hollandite-type Ru4KO8 by r2SCAN -> electric field gradient Vzz at K 1.98 ×10²¹ V/m², K quadrupolar asymmetry parameter ηQ 0.00, modulus of the potassium nuclear quadrupole coupling e²Qq/h 2.89 MHz, position of the highest-frequency peak in the potassium NQR spectrum 1.44 MHz, electric field gradient Vzz at Ru 9.41 ×10²¹ V/m², Ru quadrupolar asymmetry parameter ηQ 0.64
SnMg2La [P4/mmm, no. 123] by r2SCAN -> reflectance at a wavelength of 450 nm 54 %, reflectance at a wavelength of 550 nm 61 %, reflectance at a wavelength of 633 nm 62 %, reflectance at a wavelength of 650 nm 61 %
Fe3Se4S2 [Pm] by r2SCAN -> ΔE_hull 47 meV atom⁻¹, cohesion energy 3.68 eV/atom, ρ 6.52 g/cm3
Zn6Au2Mn [C2/m, no. 12] by r2SCAN -> 3d-projected local density of states at the Fermi level per eV per manganese atom 0.52, 5d-projected local density of states at the Fermi level per eV per gold atom 0.072, 3d-projected local density of states at the Fermi level per eV per zinc atom 0.007
Mn2VGe [Fm-3m] by r2SCAN -> Curie temp. 1930 K, mean-field ordering temperature 2530 K, Weiss temperature θW -2570 K, magnon bandwidth 1040 meV
C13H17NOS [P-1, no. 2] by r2SCAN+rVV10 -> 2p orbital population per C atom (occupied states) 2.8, carbon 2p band centre (filled states only, valence band top at zero) -5.28 eV, 1s orbital population per H atom (occupied states) 0.7, hydrogen 1s band centre (filled states only, valence band top at zero) -5.67 eV, 2p orbital population per O atom (occupied states) 4.3, oxygen 2p band centre (filled states only, valence band top at zero) -4.11 eV
CsKMg2As2 [P4mm] by r2SCAN+rVV10 shifted to the HSE06 gap -> real part of the refractive index at 589 nm with the electric field perpendicular to c 2.96, n (E ∥ c, λ = 589 nm) 2.89
Li2AgZrF8 [I-4] by r2SCAN -> minimum Li–F interatomic distance 1.86 Å, minimum Zr–F interatomic distance 2.04 Å, minimum Ag–F interatomic distance 2.20 Å
Ag2CeBaCl8 [P-1, no. 2] by r2SCAN+rVV10 shifted to the HSE06 gap -> long-wavelength refractive index 2.22, ε∞ 4.95, real refractive index (589 nm) 2.01, zero-frequency electronic birefringence Δn(0) 0.235, optical anisotropy Δn (589 nm) 0.276, direct absorption onset at α = 1 μm⁻¹ 1.43 eV
GaIn2La2 [C2/m, no. 12] by r2SCAN -> reflectance at a wavelength of 450 nm 49 %, reflectance at a wavelength of 550 nm 49 %, reflectance at a wavelength of 633 nm 49 %, reflectance at a wavelength of 650 nm 49 %
Ir2ZrSi2 [I4/mmm, no. 139] by r2SCAN -> maximum ρλ over the transport axes 17.1 ×10⁻¹⁶ Ω m²
ULi7S6 [R3, no. 146] by r2SCAN shifted to the HSE06 gap -> real part of the refractive index at 589 nm with the electric field perpendicular to c 2.21, n (E ∥ c, λ = 589 nm) 2.26